When WMoS2Te2 (P-6m2) (-4.5% uniaxial strain along [1-100], other dimensions held) is calculated with rVV10, the mean nearest-neighbour distance is 2.577 Å, the shortest Te–neighbor distance in the first coordination shell is 2.712 Å and the largest Te–ligand distance in the first coordination shell is 2.735 Å. When Mo1 Nb1 P3 Ta1 (R3) (under biaxial strain of +1.6% in the (10-10) plane, other dimensions fixed) is calculated with DFT-PBEsol, the mean nearest-neighbour distance is 2.513 Å, the shortest Ta–neighbor distance in the first coordination shell is 2.517 Å and the largest Ta–ligand distance in the first coordination shell is 2.533 Å. When Hf2 N1 (P4_2/mnm) (under biaxial strain of +2.25% in the (001) plane, other dimensions fixed) is calculated with DFT-PBEsol, the mean nearest-neighbour distance is 2.238 Å, the shortest Hf–neighbor distance in the first coordination shell is 2.238 Å and the largest Hf–ligand distance in the first coordination shell is 2.269 Å. We ran DFT-PBE on TlI (Pm-3m) (on the lattice of CsI) and found that its mean nearest-neighbour distance is 4.044 Å and its avg. NN distance at the Tl site (8 neighbors) is 4.044 Å. We ran DFT-PBE on Al1 B2 P2 Sb1 (P3m1) (at the lattice parameters of B2AlP2As) and found that its mean nearest-neighbour distance is 2.009 Å and its avg. NN distance at the Sb site (3 neighbors) is 2.175 Å. We ran DFT-PBE on O6 Si2 Sn1 (C222) (at the lattice parameters of TiSi2O6) and found that its mean nearest-neighbour distance is 1.652 Å and its avg. NN distance at the Sn site (4 neighbors) is 1.935 Å. When Ag2MnSnS4 (I-42m) (+2% biaxial strain in the (001) plane, other dimensions held) is calculated with DFT-PBEsol, the mean nearest-neighbour distance is 2.445 Å, the shortest Ag–neighbor distance in the first coordination shell is 2.526 Å and the largest Ag–ligand distance in the first coordination shell is 2.526 Å. We ran PBE+D3(BJ) on Cu1 In1 O2 (P4mm) (at the lattice parameters of CuGaO2) and found that its mean nearest-neighbour distance is 2.062 Å and its avg. NN distance at the In site (4 neighbors) is 2.307 Å. When Ga1 In2 O6 Sc1 (R3) (under biaxial strain of +1.5% in the (0001) plane, other dimensions fixed) is calculated with DFT-PBEsol, the mean nearest-neighbour distance is 2.067 Å, the shortest Sc–neighbor distance in the first coordination shell is 2.106 Å and the largest Sc–ligand distance in the first coordination shell is 2.189 Å. We ran DFT-PBE on a 2D sheet of O1 Pb1 (under an in-plane biaxial strain of -1%) and found that its mean nearest-neighbour distance is 2.342 Å, its vertical distance between the top and bottom atoms is 2.427 Å, its shortest O–neighbor distance in the first coordination shell is 2.342 Å and its largest O–ligand distance in the first coordination shell is 2.342 Å. We ran DFT-PBEsol on Cu2 Mn1 S4 Sn1 (I-42m) (at the lattice parameters of Cu2MnSnSe4) and found that its mean nearest-neighbour distance is 2.435 Å and its avg. NN distance at the S site (4 neighbors) is 2.463 Å. When Ge2 S2 Sb2 Te3 (Cm) (P = 6 GPa) is calculated with DFT-r2SCAN (remark: doubtful), the mean nearest-neighbour distance is 2.637 Å and the shortest Sb–neighbor distance in the first coordination shell is 2.533 Å. We ran DFT (LDA) on hexagonal NiSe (P63/mmc) (+2% biaxial strain in the (11-20) plane, other dimensions held) and found that its mean nearest-neighbour distance is 2.463 Å, its shortest Ni–neighbor distance in the first coordination shell is 2.463 Å and its largest Ni–ligand distance in the first coordination shell is 2.571 Å. When KSb2 (Fd-3m) (on the lattice of KBi2) is calculated with DFT-r2SCAN, the mean nearest-neighbour distance is 3.568 Å and the avg. NN distance at the Sb site (6 neighbors) is 3.374 Å. We ran DFT-PBE on a 2D sheet of Nb2 S8 Ta1 V1 (under an in-plane biaxial strain of +1.2%) and found that its mean nearest-neighbour distance is 2.446 Å, its vertical distance between the top and bottom atoms is 3.059 Å, its shortest S–neighbor distance in the first coordination shell is 2.419 Å and its largest S–ligand distance in the first coordination shell is 2.493 Å. When MgSiAs2 (R-3m) (+3% biaxial strain in the (0001) plane, other dimensions held) is calculated with DFT-PBEsol, the mean nearest-neighbour distance is 2.646 Å, the shortest Mg–neighbor distance in the first coordination shell is 2.853 Å and the largest Mg–ligand distance in the first coordination shell is 2.853 Å. We ran rev-vdW-DF2 on CdSiTe2 (P-6m2) (on the lattice of CdSiSe2) and found that its mean nearest-neighbour distance is 2.544 Å and its mean first-shell distance at the Te site is 2.655 Å. When ordered Mg1.5Zn1.5WN4 (Pm) (under biaxial strain of +3% in the (001) plane, other dimensions fixed) is calculated with DFT-PBEsol, the mean nearest-neighbour distance is 1.962 Å, the shortest Mg–neighbor distance in the first coordination shell is 2.097 Å and the largest Mg–ligand distance in the first coordination shell is 2.177 Å. We ran DFT-PBE on As6 Ga1 In5 (Pm) (under biaxial strain of +1.5% in the (010) plane, other dimensions fixed) and found that its mean nearest-neighbour distance is 2.640 Å, its shortest Ga–neighbor distance in the first coordination shell is 2.545 Å and its largest Ga–ligand distance in the first coordination shell is 2.593 Å. When Li2NiIn (F-43m) (+2.4% biaxial strain in the (111) plane, other dimensions held) is calculated with DFT-PBEsol, the mean nearest-neighbour distance is 2.641 Å, the shortest Ni–neighbor distance in the first coordination shell is 2.633 Å and the largest Ni–ligand distance in the first coordination shell is 2.712 Å. When S8 Ta1 Ti3 (P-3m1) (at the lattice parameters of TaTi3Se8) is calculated with PBE+D3(BJ), the mean nearest-neighbour distance is 2.456 Å and the avg. NN distance at the S site (3 neighbors) is 2.457 Å. We ran DFT-PBEsol on ordered In0.2Ga0.4Al0.4N (Cm) ([001] axis strained by +2.4%, remaining dimensions unchanged) and found that its mean nearest-neighbour distance is 1.941 Å, its shortest In–neighbor distance in the first coordination shell is 2.133 Å and its largest In–ligand distance in the first coordination shell is 2.158 Å. We ran DFT-PBEsol on Co1 Ni2 Ru1 Si8 (R3m) (sheared by +1.5% between the [1-100] and [0001] axes) and found that its mean nearest-neighbour distance is 2.309 Å, its shortest Ni–neighbor distance in the first coordination shell is 2.304 Å and its largest Ni–ligand distance in the first coordination shell is 2.390 Å. When a 2D sheet of Bi1 Sb1 Te3 (under an in-plane biaxial strain of +1%) is calculated with DFT-PBEsol, the mean nearest-neighbour distance is 3.048 Å, the vertical distance between the top and bottom atoms is 7.354 Å, the shortest Sb–neighbor distance in the first coordination shell is 2.999 Å and the largest Sb–ligand distance in the first coordination shell is 3.155 Å. When a 2D sheet of ordered Hf0.5Zr0.5SeTe (+6% uniaxial strain along the shortest lattice vector, other dimensions fixed) is calculated with DFT-PBE, the mean nearest-neighbour distance is 2.767 Å, the vertical distance between the top and bottom atoms is 3.589 Å, the shortest Se–neighbor distance in the first coordination shell is 2.679 Å and the largest Se–ligand distance in the first coordination shell is 2.753 Å. We ran DFT-PBE on Co1 Cu2 In6 Pd3 (P2/m) (at the lattice parameters of CoCu2Au3In6) and found that its mean nearest-neighbour distance is 2.747 Å and its avg. NN distance at the Pd site (10 neighbors) is 2.822 Å. We ran rev-vdW-DF2 on S1 Sn6 (P-31c) (under biaxial strain of +1% in the (0001) plane, other dimensions fixed) and found that its mean nearest-neighbour distance is 2.877 Å, its shortest S–neighbor distance in the first coordination shell is 2.877 Å and its largest S–ligand distance in the first coordination shell is 2.877 Å. We ran DFT-PBE on ordered In0.5Ga0.5Se (I222) (at the lattice parameters of InGaTe2) and found that its mean nearest-neighbour distance is 2.770 Å and its avg. NN distance at the Se site (2 neighbors) is 2.589 Å. When a 2D sheet of Br6 Pb1 Zr1 (under an in-plane biaxial strain of -3%) is calculated with DFT-r2SCAN, the mean nearest-neighbour distance is 2.684 Å, the vertical distance between the top and bottom atoms is 3.136 Å, the shortest Pb–neighbor distance in the first coordination shell is 2.992 Å and the largest Pb–ligand distance in the first coordination shell is 2.992 Å. When PdCuSn8 (C222) (on the lattice of PdAuSn8) is calculated with DFT-PBE, the mean nearest-neighbour distance is 2.834 Å and the avg. NN distance at the Cu site (8 neighbors) is 2.832 Å. We ran DFT-PBE on PbTiO3 (Pm-3m) (on the lattice of PbHfO3) and found that its mean nearest-neighbour distance is 2.250 Å and its avg. NN distance at the Ti site (6 neighbors) is 2.078 Å. When GdPt3 (Pm-3m) (on the lattice of GdIr3) is calculated with DFT-PBEsol, the mean nearest-neighbour distance is 2.842 Å and the avg. NN distance at the Pt site (12 neighbors) is 2.842 Å.